{"compound": "initially bare monoclinic HfO2(-111), then modified (O replaced by 2 Br: 0.8 per nm²)", "system": "recoil ejection of Br from the surface, Br atom 0.20 Å below the topmost atom, with 2 Br-Hf bonds to the surface, recoil along the outward surface normal, 1.31 nm² cell, 0 K", "method": "r2SCAN molecular dynamics", "remark": "not checked against measurements; the fragment may still share charge with the slab where its flight was stopped", "estimated residual outward kinetic energy of Br after escape, for a recoil energy of 5.881 eV [eV]": 0.02}